Formula  Space group  Case  Functional  Remark  Result  observed
MoReS4  -  2D sheet, +0.5% uniaxial strain along a shortest lattice vector  DFT (PBEsol)  -  lattice constant a 3.099 Å; b 5.454 Å; mean nearest-neighbour (NN) spacing 2.377 Å; separation of the outermost nuclei along the surface normal 3.282 Å; minimum first-shell distance around Re 2.360 Å; longest Re bond length in the first coordination shell 2.395 Å  -
NaZnP  P4/nmm, no. 129  +1.5% uniaxial strain along [001]  PET-OMAD-S (machine-learned potential)  -  cell volume per atom 18.5 Å³/atom  -
Mo3RuNi2Si3  P3m1, no. 156  -  WC  -  computed band gap 0.00 eV  -
Pb5Ge11  P3m1, no. 156  +3% biaxial strain in the (0001) plane  r2SCAN meta-GGA  -  strain along the (0001) plane normal -1.232 %  -
GeO2  P6_3/mmc, no. 194  -  DFT (PBE)  -  calculated density 2.709 g/cc; mean nearest-neighbour (NN) spacing 1.733 Å; lattice constant a 5.661 Å; unit-cell parameter c 9.243 Å; Ge-site bond length averaged over the 4 nearest neighbours 1.733 Å  GeO2 (rutile, P42/mnm): density 6.2777 g/cm³ (298 K, X-ray density)
In2GaPAs2  Cm, no. 8  -0.5% uniaxial strain along [001]  DFT (PBEsol)  -  lattice constant a 18.13 Å; b 4.155 Å; unit-cell parameter c 8.274 Å; calculated density 5.258 g/cc; mean nearest-neighbour (NN) spacing 2.475 Å; minimum first-shell distance around As 2.459 Å  -
OsNi2Si  Fm-3m, no. 225  -  LAK  doubtful: it includes the strain energy of another functional's geometry  ΔEf 0.21 eV/atom  -
Ti3C2 MXene  P63/mmc  -  r2SCAN meta-GGA  -  ΔEf -0.86 eV/atom  -